## clean p(2×2)-reconstructed Si0.5Ge0.5(100) surface with asymmetric dimers, surface Si atom (bonded to 3 Ge, and to Cl of the adsorbate; 0.5 Å below the adsorbate-free surface's top heavy atom) beside reacted SiCl4 (split into Cl3Si (on Ge) and Cl (on Si)), coverage 0.82 per nm²
r2SCAN+rVV10 results
remark: one random arrangement of the alloy; other products may be lower
minimum Si–Ge bond length: 2.39 Å
max. Si-Ge bond distance: 2.45 Å
surface–adsorbate Si–Cl bond length: 2.08 Å